| crystal | space group | case | functional | remark | result |
|---|---|---|---|---|---|
| hexagonal Ag-Cd compound Ag3Cd(0001) | No. 194 | 7.2 Å film | PBEsol | doubtful | electronic DOS in a window of about ±0.2 eV centered on the Fermi energy 0.276 states/eV per atom |
| tetragonal Sc-Ta-Mn-Co compound ScTaMnCo(110) | No. 99 | 10.8 Å film | r2SCAN | doubtful | electronic DOS in a window of about ±0.2 eV centered on the Fermi energy 0.935 states/eV per atom |
| orthorhombic zirconium titanium silicide ZrTiSi2(100) | No. 31 | 3.7 Å film | PBEsol | - | electronic DOS in a window of about ±0.2 eV centered on the Fermi energy 0.732 states/eV per atom |
| Fe2SSe | P4mm | sheet, 2 layers | PBE | doubtful | electronic DOS in a window of about ±0.2 eV centered on the Fermi energy 0.625 states/eV per atom |
| hcp iridium | No. 194 | - | PBEsol | - | electronic DOS in a window of about ±0.2 eV centered on the Fermi energy 1.151 states/eV per atom |
| Ag-In compound Ag2In5 | - | (001) thin film, about 7 Å thick ({210} on the underlying cubic axes), with Au for the outermost In | r2SCAN | doubtful | electronic DOS in a window of about ±0.2 eV centered on the Fermi energy 0.346 states/eV per atom |
| hexagonal Ba-Cu compound BaCu | No. 194 | - | r2SCAN | - | electronic DOS in a window of about ±0.2 eV centered on the Fermi energy 0.664 states/eV per atom |
| orthorhombic iron nickel boride FeNiB2(010) | No. 38 | 7.3 Å film | PBE | - | electronic DOS in a window of about ±0.2 eV centered on the Fermi energy 0.558 states/eV per atom; spin polarization around the Fermi energy -15.02 %; maximum local spin moment 2.087 Bohr magnetons |
| orthorhombic vanadium tungsten silicide VWSi4(010) | No. 65 | 7.8 Å film | r2SCAN | - | electronic DOS in a window of about ±0.2 eV centered on the Fermi energy 0.603 states/eV per atom |
| fluorite-type AuIn2(111) | - | 15.1 Å film | PBEsol | - | electronic DOS in a window of about ±0.2 eV centered on the Fermi energy 0.403 states/eV per atom |
| monoclinic magnesium antimonide MgSb2(010) | No. 11 | 10.1 Å film | PBEsol | - | electronic DOS in a window of about ±0.2 eV centered on the Fermi energy 0.262 states/eV per atom |
| HfGe2 | Cmcm | (001) surface, 9.4 Å film | PBEsol | - | electronic DOS in a window of about ±0.2 eV centered on the Fermi energy 0.346 states/eV per atom |